* Y3PbC in Pm-3m, r2SCAN-optimized geometry: r2SCAN with spin–orbit coupling ballistic conductance per area (across the (001) plane) 0.357 ×10¹⁵ S/m², ballistic conductance per area (across the (110) plane) 0.338 ×10¹⁵ S/m², ballistic conductance per area (across the (111) plane) 0.336 ×10¹⁵ S/m²
* ScPdSi in Pnma, r2SCAN cell and atomic positions, with c > a > b: DFT-PBEsol ballistic conductance per area (across the (001) plane) 0.300 ×10¹⁵ S/m², ballistic conductance per area (across the (100) plane) 0.318 ×10¹⁵ S/m², ballistic conductance per area (across the (010) plane) 0.607 ×10¹⁵ S/m², ballistic conductance per area (across the (110) plane) 0.533 ×10¹⁵ S/m², ballistic conductance per area (across the (101) plane) 0.327 ×10¹⁵ S/m², ballistic conductance per area (across the (011) plane) 0.554 ×10¹⁵ S/m²
* antiperovskite Ni3InN, r2SCAN-optimized geometry: LAK ballistic conductance per area (across the (001) plane) 0.346 ×10¹⁵ S/m², ballistic conductance per area (across the (110) plane) 0.359 ×10¹⁵ S/m², ballistic conductance per area (across the (111) plane) 0.369 ×10¹⁵ S/m²
* Ba5Al5Pb in P-6m2, r2SCAN-optimized geometry: DFT-HSE06 ballistic conductance per area (across the (0001) plane) 0.115 ×10¹⁵ S/m², ballistic conductance per area (across the (10-10) plane) 0.146 ×10¹⁵ S/m², ballistic conductance per area (across the (11-20) plane) 0.153 ×10¹⁵ S/m², ballistic conductance per area (across the (10-11) plane) 0.156 ×10¹⁵ S/m²
* YMoC2 in Pnma, r2SCAN structure, axes b < a < c: LAK ballistic conductance per area (across the (111) plane) 0.385 ×10¹⁵ S/m²
* Mg3Ni2Ga in Fd-3m, r2SCAN-optimized geometry: r2SCAN with spin–orbit coupling ballistic conductance per area (across the (001) plane) 0.480 ×10¹⁵ S/m², ballistic conductance per area (across the (110) plane) 0.503 ×10¹⁵ S/m², ballistic conductance per area (across the (111) plane) 0.479 ×10¹⁵ S/m²
* YNiAl3 in Pnma, r2SCAN cell and atomic positions, with c > a > b: DFT-r2SCAN ballistic conductance per area (across the (111) plane) 0.524 ×10¹⁵ S/m²
* Pd5SnSi in P4/mmm, r2SCAN-optimized geometry: DFT-PBEsol ballistic conductance per area (across the (001) plane) 0.264 ×10¹⁵ S/m², ballistic conductance per area (across the (100) plane) 0.224 ×10¹⁵ S/m², ballistic conductance per area (across the (110) plane) 0.235 ×10¹⁵ S/m², ballistic conductance per area (across the (101) plane) 0.234 ×10¹⁵ S/m², ballistic conductance per area (across the (111) plane) 0.231 ×10¹⁵ S/m²
* L21 ScNi2Ga: r2SCAN with spin–orbit coupling (remark: not checked against measurements) ballistic conductance per area (across the (001) plane) 0.756 ×10¹⁵ S/m², ballistic conductance per area (across the (110) plane) 0.862 ×10¹⁵ S/m², ballistic conductance per area (across the (111) plane) 0.931 ×10¹⁵ S/m², ballistic conductance per area (mean over all planes) 0.856 ×10¹⁵ S/m²
* BaAl2Si2 in I4/mmm, r2SCAN-optimized geometry: DFT-r2SCAN ballistic conductance per area (across the (001) plane) 0.169 ×10¹⁵ S/m², ballistic conductance per area (across the (100) plane) 0.193 ×10¹⁵ S/m², ballistic conductance per area (across the (110) plane) 0.198 ×10¹⁵ S/m², ballistic conductance per area (across the (101) plane) 0.193 ×10¹⁵ S/m², ballistic conductance per area (across the (111) plane) 0.199 ×10¹⁵ S/m²
* A15 Mo3Ir, r2SCAN-optimized geometry: LAK (remark: the lattice has imaginary phonons at 295 K in one or more functionals) ballistic conductance per area (across the (001) plane) 0.686 ×10¹⁵ S/m², ballistic conductance per area (across the (110) plane) 0.746 ×10¹⁵ S/m², ballistic conductance per area (across the (111) plane) 0.779 ×10¹⁵ S/m²
* Ni5Al3 in Cmmm, with the a axis shorter than b: DFT-HSE06 (remark: not checked against measurements; this method has a lower state, which isn't used) ballistic conductance per area (across the (111) plane) 0.589 ×10¹⁵ S/m², ballistic conductance per area (mean over all planes) 0.585 ×10¹⁵ S/m²
* D011 Al3Ni: DFT-PBEsol (remark: not checked against measurements) ballistic conductance per area (across the (001) plane) 0.492 ×10¹⁵ S/m², ballistic conductance per area (across the (100) plane) 0.439 ×10¹⁵ S/m², ballistic conductance per area (across the (010) plane) 0.563 ×10¹⁵ S/m², ballistic conductance per area (across the (110) plane) 0.506 ×10¹⁵ S/m², ballistic conductance per area (across the (101) plane) 0.475 ×10¹⁵ S/m², ballistic conductance per area (across the (011) plane) 0.508 ×10¹⁵ S/m²
* Pd5In3 in Pbam, crystal structure from r2SCAN, cell edges c, a, b in order of increasing length: LAK ballistic conductance per area (across the (111) plane) 0.501 ×10¹⁵ S/m²
* SrNi2P4 in Fddd, r2SCAN-relaxed structure, a < b < c: DFT-PBEsol ballistic conductance per area (across the (001) plane) 0.271 ×10¹⁵ S/m², ballistic conductance per area (across the (100) plane) 0.290 ×10¹⁵ S/m², ballistic conductance per area (across the (010) plane) 0.387 ×10¹⁵ S/m², ballistic conductance per area (across the (110) plane) 0.318 ×10¹⁵ S/m², ballistic conductance per area (across the (101) plane) 0.290 ×10¹⁵ S/m², ballistic conductance per area (across the (011) plane) 0.368 ×10¹⁵ S/m²
* YPtAs in P6_3/mmc, r2SCAN-optimized geometry: DFT-r2SCAN ballistic conductance per area (across the (0001) plane) 0.292 ×10¹⁵ S/m², ballistic conductance per area (across the (10-10) plane) 0.193 ×10¹⁵ S/m², ballistic conductance per area (across the (11-20) plane) 0.188 ×10¹⁵ S/m², ballistic conductance per area (across the (10-11) plane) 0.205 ×10¹⁵ S/m²